| crystal | space group | system | method | remark | result |
|---|---|---|---|---|---|
| TaC | Fm-3m | free-standing 1.34 nm thick (100) film, decomposed using atomic-sphere projections, conduction along [011] at 300 K, film of 6 atomic planes | r2SCAN | - | layer-resolved ballistic conductance fraction (layer 1 from the top, mixed Ta–C plane) 15.6 %; layer-resolved ballistic conductance fraction (layer 2 from the top, mixed Ta–C plane) 18.9 %; layer-resolved ballistic conductance fraction (layer 3 from the top, mixed Ta–C plane) 15.5 % |
| monoclinic Ga2O3 | - | Mn_Ga, octahedral Ga position, charge q = 0, spin moment 4 μB, defect density 1e20 cm⁻³, isotropic average | r²SCAN + T-matrix and Boltzmann transport | this method missed its lab check; leaves out scattering by the defect's spin or reorientation | κph at T = 200 K 27.8 W m-1 K-1; κph at T = 400 K 12.6 W m-1 K-1; κph at T = 600 K 8.28 W m-1 K-1 |
| adsorbate-free Cu(111) | - | C atom (bonded to H, 2 C and Sc, and to Cu of the surface) of intact adsorbed ScCp3, at a coverage of 1.14/nm² | r²SCAN on r²SCAN+rVV10 geometries | partly dissociated, with a bond stretched by over 18% | atoms-in-molecules (AIM) charge on C in the ground state -0.24 e; final-state partial charge on C from Bader analysis, including the charge of the core hole -1.26 e; Bader electron gain ΔN of the adsorbate in response to core ionization (overestimates the transferred charge) 0.73 |
| SrTiO3/SrHfO3 superlattice (perovskite structure, (001) orientation) | - | 1 then 3 cation planes, unstressed, s.g. Pc, a ≤ b in pseudocubic axes | PBEsol | not checked against measurements | unit cell parameter a 4.045 Å; unit-cell edge length b 4.045 Å; unit-cell edge length c 4.017 Å; Vf.u. 65.72 Å^3; mean bridging-anion bond angle between neighbouring octahedra 158.8 °; max. cell-angle deviation from 90° 0.1 ° |
| reaction of water with Si(SiH3)3-Cl (a cluster model for silicon previously etched with a halogen) that breaks the Si-Cl bond in aqueous solution | - | +6 explicit H2O, pure H2O, direct, no adduct | ωB97M-V/SMD//B3LYP-D4 | this method missed its lab check | contribution of the gas-phase electronic energy to Δ‡G at T = 25 °C 57.3 kJ/mol; implicit solvation term in ΔG‡ (25 °C) -75.1 kJ/mol; zero-point vibrational energy (ZPVE) contribution to the Gibbs energy of activation at 25 °C 1.5 kJ/mol; thermal enthalpy correction to ΔG‡ (excluding ZPE) at 25 °C 0.2 kJ/mol; −TΔS‡ at 25 °C 47.8 kJ/mol |
| Rh(acac)(CO)2 on Rh(100) | - | acac: acetylacetonate | rev-vdW-DF2 | - | ΔE_ZPE,ads -0.1 eV; total net Bader charge summed over the adsorbate atoms -0.79 e; change in work function due to adsorption of one adsorbate per 1.82 nm² -0.25 eV; wavenumber of the stiffest harmonic adsorbate mode 3065 1/cm |
| reaction (Cp)* → cyclo[CCHCHCHCH]* + H* on Mo/Si-terminated tetragonal MoSi2(110) | - | - | harmonic transition-state theory on optB88-vdW//rev-vdW-DF2 | the same calculation in rev-vdW-DF2 missed its lab check on barriers | log10 k_fwd (s⁻¹) at 200 °C 5.7; log10 k_fwd (s⁻¹) at 300 °C 7.2; log10 k_fwd (s⁻¹) at 400 °C 8.3; log10 of the reverse rate constant in s⁻¹ at 300 °C, per site at unit coverages 5.5 |
| gallium zinc oxide (amorphous, 1 Ga per 2 Zn) | - | Ga atom (neighbours O at 1.81, 1.89 and 1.90 Å; H at 1.62 Å; nearest metal Ga at 2.98 Å; 1.62 Å from the defect) at an O vacancy holding one H (charge +1; as H on metal; the missing O was bonded to 1 Ga and 3 Zn; nearest metals Ga at 1.8 Å, Zn at 2.3 Å, Zn at 2.4 Å, Zn at 2.5 Å and Zn at 3.6 Å) | r2SCAN | not checked against measurements; a learned potential made the glass; without the cell's charged background, about 0.2 eV higher per unit of positive charge; with the core hole its sign may differ | ΔEB(Ga 1s, initial state) with respect to the pristine-film Ga average 0.58 eV; initial-state Ga 1s core-level shift (CLS) from the same atom's binding energy in the pristine structure 0.07 eV |
| scission of surface-bound Ir(CH2CHCH2)3 into surface-bound Ir(CH2CHCH2)2 and CH2CHCH2 on Ir(211) predosed with H to 5.5 atoms/nm² | - | supercell area of 1.82 nm² | harmonic transition-state theory on optB88-vdW//rev-vdW-DF2 | the same calculation in rev-vdW-DF2 missed its lab check on clean surfaces' barriers; any barrier to entering the layer is left out; may be too fast, as any rise to the separated fragments isn't counted | log10 of the reactive uptake coefficient at 300 °C, excluding site blocking by the layer 0.0 |
| indium zinc oxide (amorphous, 5 In per 1 Zn) | - | O atom (bonded to 3 In; 2.92 Å from the defect) at an O vacancy holding one H (charge +1; as H on metal; the missing O was bonded to 2 In and 2 Zn; nearest metals Zn at 1.9 Å, In at 2.2 Å, In at 2.3 Å, Zn at 2.7 Å and In at 3.8 Å) | HSE06 on r²SCAN geometries | such values missed their lab check; a learned potential made the glass | nuclear quadrupole coupling constant C_Q of ¹⁷O 4.65 MHz |
| TiB2 | P6/mmm | vacancy-mediated Ca diffusion, on the Ti sublattice, in a pair with one Ti vacancy | PBEsol on r²SCAN geometries | not checked against measurements; may not be converged with the cell's size | solute–vacancy binding energy (positive = attractive) -0.27 eV |
| hydroxylated m-HfO2(001) (7.6 bridging OH nm⁻²) after exchange of 1.9 OH nm⁻² for Br | - | 1.05 nm² supercell | r²SCAN+rVV10 | - | shift of the vacuum level from the unmodified surface, relative to the potential deep in the slab 0.42 eV |
| gaseous FeCp(NH2) | - | name: amido(cyclopentadienyl)iron | CCSD(T)//ωB97X-D3(BJ) | not checked against measurements; spin-contaminated; a structure keeps a stray imaginary mode | adiabatic ionization potential 7.37 eV |
| ZrSi2 | Cmcm | B trapped at a vacancy of Zr, B surrounded by 3 Si and 1 Zr, with matrix Si pushed off the lattice sites | RPBE on rescaled r²SCAN geometries | not checked against measurements | interstitial B–vacancy binding energy without zero-point correction (positive = attractive) 1.48 eV; trapping energy of interstitial boron at the vacancy (positive if trapping is favourable, including r2SCAN zero-point energy) 1.47 eV |
| zinc-blende ZnS | F-43m | diffusion of interstitial Ag, path: the lowest for long-range travel, charge +1 | PBEsol | a rival form or path lies close; an unconfirmed saddle; not checked against measurements | pressure derivative of the migration barrier, dE_m/dP 3.8 Å^3; strain derivative of the migration barrier for biaxial strain in the (001) plane (tensile positive) -15 meV/%; min. dE_m/dε over orientations (uniaxial stress ∥ [110], tensile ε > 0) -21 meV/%; highest change in migration barrier per unit tensile strain over all orientations, uniaxial stress along [110] 5 meV/% |
| indium zinc oxide (amorphous, 1 In per 1 Zn) | - | O atom (bonded to 2 In and 2 Zn; 2.83 Å from the defect) at an O vacancy with one H 4.2 Å away (charge +1; as H on metal; the missing O was bonded to 3 In and 1 Zn; the metals nearest to the vacant site are In at 2.0 Å, In at 2.3 Å, In at 2.5 Å, Zn at 2.6 Å and Zn at 2.6 Å) | LAK on r²SCAN geometries | such values missed their lab check; a learned potential made the glass | nuclear quadrupole coupling constant C_Q of ¹⁷O -2.19 MHz |
| θ-Al2O3 | C2/m | F_O–Mg_Al complex, charge +1, spin 1/2, on the O site with 3 Al at a mean 1.83 Å and the Al site with 6 O at a mean 1.93 Å, about C1 symmetry, nucleus: O with 2 Al at 1.73 Å and 1 Mg at 1.93 Å, 2.82 Å from the atom with the most spin | DD-PBE0 on HSE06 geometries | HSE06, which gave the structure, may spread the hole too far | a_iso(¹⁷O) -4.82 MHz; anisotropic ¹⁷O hyperfine coupling constant b (A∥ = a + 2b) -4.12 MHz; quadrupolar coupling constant χ of oxygen-17 3.28 MHz; local spin population from Voronoi analysis 0.021 electrons |
| clean (0001) surface of β-Si3N4 | - | surface N atom (bonded to 2 Si, and to Ti of the adsorbate; 0.3 Å below the adsorbate-free surface's top heavy atom; N-Si 1.68 to 1.72 Å, N-adsorbate Ti 2.34 Å) beside reacted Ti(NMe2)4 (split into C6H18N3Ti (on N and Si) and C2H6N (on Si)), at a coverage of 0.67/nm² | HSE06 ΔSCF on r²SCAN+rVV10 geometries | its lab check passed, but had no case like this; the surface is metastable, as it has a lower form; other products may be lower | EB(N 1s) (adsorbate-free surface E_vac = 0, calibrated to one experimental line) 401.79 eV; N 1s CLS relative to the substrate component -0.87 eV |
| SiH3Cl* → SiH3* + Cl* on Co/Si-terminated CoSi(100) with 3.4 preadsorbed CH2CHCH2 per nm² | - | supercell area of 1.17 nm² | harmonic transition-state theory on optB88-vdW//rev-vdW-DF2 | the same calculation in rev-vdW-DF2 missed its lab check on clean surfaces' barriers; the layer rearranges into a higher form than its reference, and a lower one may exist; it may split as it lands | log10 k_fwd (s⁻¹) at 200 °C 5.1; log10 k_fwd (s⁻¹) at 300 °C 6.4; log10 k_fwd (s⁻¹) at 400 °C 7.3 |
| Ge3N4 | P63/m | β-Si3N4 structure, (0001)[-12-10] shear, other stress components relaxed | RPBE | the same calculation in r2SCAN missed its lab check | theoretical strength in shear τth (first local maximum of the Cauchy stress) 13.5 GPa |
| bare rutile GeO2(110) | - | ordered monolayer of the amine C8H19N (R-NH2 → RNH2*, R = octyl), grafting density 3.74 molecules/nm², 2 per simulation cell | optB88-vdW on rev-vdW-DF2 geometries | this kind of calculation missed its lab check; sensitive to the slab's thickness; such changes were mostly too negative | WF shift vs. uncoated substrate (flat-band vacuum-level step) -3.24 eV |
| GaMe3 adsorbed on bare tetragonal W2N(001), of the β-Mo2N type | - | adsorbed as the whole molecule, 0.68 per square nanometre | rev-vdW-DF2 | the same calculation in r2SCAN+rVV10 missed its lab check; the surface is metastable, as it has a lower form; at best metastable, as a reacted form is lower in r2SCAN+rVV10 | E_slab+ads − E_slab − E_ads,free -1.15 eV |
| O vacancy with added H near the interface of SiO2 on relaxed Si0.25Ge0.75(001) | - | at a depth of 0.0 Å in amorphous SiO2 from interface 1 | HSE06 | one site in one model | total spin moment in charge state -1 0.00 μ_B; d_min of the H atom (bond to Si, q = -1) 1.514 Å; intrinsic atomic orbital charge, H atom, q = -1 -0.17 e |
| reaction Al(CH3)2Cl* → Al(CH3)Cl* + CH3* on Al/Ni-terminated NiAl(110) precovered with 3.0 Me-amd per nm² | - | 1.64 nm² cell, Me-amd: N,N'-dimethylacetamidinate | rev-vdW-DF2 | this method missed its lab check on clean surfaces' barriers; it binds differently on the clean surface; the clean surface's cell may differ in width | difference in gas-referenced transition-state energy between the covered and clean surfaces (covered − clean) 1.18 eV |